ωB97M-V//ωB97X-D3(BJ) predicts that dissociative electron ionisation of an isolated GeHFCl molecule giving neutral GeHF, Cl⁺ and 2 outgoing electrons (remark: not checked against measurements) has a thermochemical threshold at 0 K of 15.50 eV.
CCSD(T)//ωB97X-D3(BJ) gives the gas-phase electron-impact dissociative ionization Co(O2CH) + e⁻ → O2CH⁺ (rearranged) + Co + 2e⁻ (remark: not checked against measurements) a thermochemical threshold at 0 K of 11.71 eV.
r2SCAN-D4//ωB97X-D3(BJ) predicts that the gas-phase dissociative electron attachment e⁻ + ClO3F → ClO3⁻ + F (remark: not checked against measurements) has a thermochemical threshold at 0 K of -1.05 eV.
CCSD(T)//ωB97X-D3(BJ) predicts that the gas-phase ion-pair formation e⁻ + SiOI → SiI⁺ + O⁻ + e⁻ (remark: not checked against measurements) has a thermochemical threshold at 0 K of 11.39 eV.
B2GP-PLYP-D3(BJ)//ωB97X-D3(BJ) predicts that the gas-phase ion-pair formation e⁻ + SnH3(NHtBu) → SnH3⁻ + NHtBu⁺ (rearranged) + e⁻ (remark: not checked against measurements) has a thermochemical threshold at 0 K of 6.02 eV.
B2GP-PLYP-D3(BJ)//ωB97X-D3(BJ) gives the gas-phase dissociative electron attachment e⁻ + SiMe(NC4H8) → SiMe + NC4H8⁻ (ligand: pyrrolidino) (remark: not checked against measurements) a thermochemical threshold at 0 K of 3.47 eV.
ωB97M-V//ωB97X-D3(BJ) predicts that the gas-phase dissociative electron attachment e⁻ + TaCl(OMe) → Ta(OMe)⁻ + Cl (remark: not checked against measurements; a ground state's spin is unsure; spin-contaminated) has a thermochemical threshold at 0 K of 5.13 eV.
ωB97M-V//ωB97X-D3(BJ) predicts that the gas-phase dissociative ionization e⁻ + SiH3(iBu) → SiH3⁺ + iBu + 2 e⁻ (remark: not checked against measurements) has a thermochemical threshold at 0 K of 11.64 eV.